## AsSi3V12 in Pmmm, no. 47
r2SCAN results
remark: metallic, and in good metals electrons carry most of the heat
Pugh's ratio B/G: 2.48
longitudinal speed of sound: 7.17 km s⁻¹
transverse elastic wave velocity vt: 3.67 km s⁻¹
average elastic wave velocity vm: 4.12 km s⁻¹
Debye temperature TD: 523 K
amorphous limit of the lattice thermal conductivity: 1.5 W m⁻¹ K⁻¹